Simulation summary

CCSD(T)//ωB97X-D3(BJ) run on the gas-phase dissociative electron attachment e⁻ + LaHEt2 → LaHEt + C2H5⁻ (remark: not checked against measurements) finished: Eth (thermochemical, 0 K) = 2.90 eV
PBE0-D3(BJ)//ωB97X-D3(BJ) run on the gas-phase dissociative electron attachment e⁻ + B(SiH3)Cl2 → BCl2⁻ + SiH3 (remark: not checked against measurements) finished: Eth (thermochemical, 0 K) = 2.37 eV
ωB97M-V//ωB97X-D3(BJ) run on the gas-phase dissociative ionization e⁻ + V(CF3)Cl3 → VCl3 + CF3⁺ + 2 e⁻ (remark: not checked against measurements) finished: Eth (thermochemical, 0 K) = 10.42 eV
r2SCAN-D4//ωB97X-D3(BJ) run on gas-phase dissociative electron attachment e⁻ + SiF(OMe)2 → Si(OMe)2 + F⁻ (remark: not checked against measurements) finished: Eth (thermochemical, 0 K) = 1.49 eV
B2GP-PLYP-D3(BJ)//ωB97X-D3(BJ) run on formation of the SnH2I⁺/H⁻ ion pair in electron collisions with free SnH3I molecules (remark: not checked against measurements) finished: Eth (thermochemical, 0 K) = 9.99 eV
CCSD(T)//ωB97X-D3(BJ) run on electron-induced loss of a singly charged fluorine cation from gas-phase SiF3(O2CH) leaving neutral SiF2(O2CH) and 2 free electrons (remark: not checked against measurements) finished: Eth (thermochemical, 0 K) = 24.18 eV
ωB97M-V//ωB97X-D3(BJ) run on gas-phase dissociative ionization e⁻ + BEtCl → BEt⁺ (rearranged) + Cl + 2 e⁻ (remark: not checked against measurements) finished: Eth (thermochemical, 0 K) = 12.55 eV
CCSD(T)//ωB97X-D3(BJ) run on gas-phase dissociative ionization e⁻ + Mg(OH)(OMe) → Mg(OH) + OCH3⁺ (rearranged) + 2 e⁻ (remark: not checked against measurements) finished: Eth (thermochemical, 0 K) = 11.31 eV
r2SCAN-D4//ωB97X-D3(BJ) run on the gas-phase dissociative ionization e⁻ + IrH(CO)4 → Ir(CO)4 + H⁺ + 2 e⁻ (remark: not checked against measurements) finished: Eth (thermochemical, 0 K) = 16.63 eV
ωB97M-V//ωB97X-D3(BJ) run on O-loss channel forming CCl⁻ in DEA to gaseous ClCO (remark: not checked against measurements) finished: Eth (thermochemical, 0 K) = 6.08 eV
PBE0-D3(BJ)//ωB97X-D3(BJ) run on electron-induced heterolytic dissociation NbCl5(AsH3) → NbCl5⁻ + AsH3⁺ in the gas phase (remark: not checked against measurements) finished: Eth (thermochemical, 0 K) = 7.01 eV
B2GP-PLYP-D3(BJ)//ωB97X-D3(BJ) run on formation of the Mo(O)H2⁺/O⁻ ion pair in electron collisions with free MoO2H2 molecules (remark: not checked against measurements) finished: Eth (thermochemical, 0 K) = 13.59 eV
CCSD(T)//ωB97X-D3(BJ) run on gas-phase electron-impact dissociative ionization e + AlH3(AsH3) → AlH3⁺ + AsH3 + 2e (remark: not checked against measurements) finished: Eth (thermochemical, 0 K) = 10.88 eV
ωB97M-V//ωB97X-D3(BJ) run on the gas-phase dissociative ionization e⁻ + AlCl(AsH3) → AlCl + AsH3⁺ + 2 e⁻ (remark: not checked against measurements) finished: Eth (thermochemical, 0 K) = 9.78 eV
r2SCAN-D4//ωB97X-D3(BJ) run on the gas-phase ion-pair formation e⁻ + InMe(OMe) → InMe⁺ + OCH3⁻ + e⁻ (remark: not checked against measurements) finished: Eth (thermochemical, 0 K) = 7.76 eV
r2SCAN-D4//ωB97X-D3(BJ) run on loss of H⁻ from InH2Cl on gas-phase electron attachment to leave neutral InHCl (remark: not checked against measurements) finished: Eth (thermochemical, 0 K) = 2.11 eV